## CoAuBi3 (P21/m), -1% biaxial strain in the (001) plane
HISS+SOC results
density of electronic states g(E) within roughly 0.2 eV on either side of the Fermi level: 0.299 states/eV per atom

## ScPtF6 (P-1)
HSE06 results
calculated band-gap energy: 0.00 eV

## Mo2Ru2CN (Pm)
HISS results
calculated band-gap energy: 0.00 eV

## Mn2B (I4/mcm)
r2SCAN results
remark: without LO-TO splitting
maximum zone-center phonon frequency (no LO-TO splitting): 637 1/cm

## Na2CuGaF6 (C2/m)
PBEsol+D3(BJ) results
formation enthalpy: -2.34 eV atom⁻¹

## CsO4I (F-43m)
LDA results
bulk modulus B0: 23 GPa

## In5P2As2Sb (Cm), +1.6% uniaxial strain along [100], other dimensions held
r2SCAN results
nearest-neighbor distance averaged over all atoms: 2.619 angstrom
minimum distance from P to its nearest neighbors: 2.580 angstrom
maximum first-shell bond length around phosphorus: 2.604 angstrom

## Cs2Na2STe (P4mm)
HLE17 results
calculated lowest direct bandgap: 3.161 eV